First-principles data

BLYP run on tetragonal Ca1 Fe1 Mn1 Si2 in I-4m2, (100) facet, 7.7 Å film (remark: doubtful) finished: spin polarisation near the Fermi level = -8.24 %
HSE06 run on tetragonal Co1 Pt8 in I4/mmm, (100) facet, 4.1 Å film (remark: doubtful) finished: spin polarisation near the Fermi level = -36.83 %
PBEsol run on L10 PtMn, niobium atom occupying a manganese lattice site, 1 in 16 finished: spin polarisation near the Fermi level = -3.94 %, net spin moment of the cell = 3.594 μB, largest spin moment on one atom = 3.574 μB
PBEsol run on monoclinic Co1 Fe3 P4 in Pm (remark: doubtful: the average over energy may be far from the value at the Fermi level itself, and can even change the other way) finished: spin polarisation near the Fermi level = -21.32 %